Calculated properties

Within HSE06-D3(BJ)//r²SCAN+rVV10 with a ωB97M-V cluster correction, the reaction O-Ti(C5Me5)(OMe)2* + H2O → O-Ti(C5Me5)(OH)(OMe)* + MeOH (co-reactant's ligand exchange; following O-H* + Ti(C5Me5)(OMe)3 → O-Ti(C5Me5)(OMe)2* + MeOH; the grafted Ti is bonded to one O of the surface) on hydroxylated α-cristobalite SiO₂(101) (single silanols, 4.9 OH/nm²) (lateral cell size 1.63 nm²) (remark: r2SCAN+rVV10 missed its lab check on barriers) is found to have an activation energy from the adsorbed state of 0.86 eV, a transition state energy ETS referenced to the non-interacting reactants of 0.17 eV, a ΔE‡_rev (adsorbed products → TS) of 0.13 eV and a largest energy rise from any state to any later state along the reaction coordinate, including product desorption of 0.86 eV.
The etch step (*N)2SiF2 + HF(g) + HF(g) → (*N)SiF3 + *NH + HF(g) (HF breaking the Si-N back bond, with a second HF as the proton's relay; once the site has reacted with 1 HF; the site also has a dative bond to *NH2) on β-Si3N4(0001) with 6.0 F and 6.0 NH per nm² (1.50 nm² cell) was studied in rev-vdW-DF2//r²SCAN+rVV10 (remark: r2SCAN+rVV10 missed its lab check on barriers; a higher saddle may lie on the way; a lower path may exist), where its activation energy from the adsorbed state equals 1.56 eV and its transition state energy ETS referenced to the free reactants equals 0.52 eV.
Within HSE06-D3(BJ)//r²SCAN+rVV10, the reaction Ga(CH3)3(g) + H* → Ga(CH3)2* + CH4(g) (exchange with a surface group; the two bonds swap partners) at a surface Si atom on H/Si(111) (lateral cell area of 1.15 nm²) (remark: not checked against measurements) is found to have an activation energy from the adsorbed state of 1.17 eV, a relative energy of the transition state (zero = separated reactants) of 0.67 eV, a ΔE‡_rev (adsorbed products) of 1.89 eV and an overall barrier height, largest energy difference between any state and a later, higher one, counting desorption of 1.17 eV.
The etch step (*Ge)SiH2F + HF(g) → *GeH + SiH2F2(g) (HF breaking the last Si-Ge back bond) on (111) surface of germanium with every outermost atom terminated by a single hydrogen atom (1.25 nm² slab model) was studied in HSE06-D3(BJ)//r²SCAN+rVV10 with a CCSD(T) cluster correction (remark: r2SCAN+rVV10 missed its lab check on barriers), where its activation energy from the adsorbed state equals 1.71 eV, its transition state energy ETS referenced to the free reactants equals 1.44 eV and its ΔE‡_rev (adsorbed products → TS) equals 2.73 eV.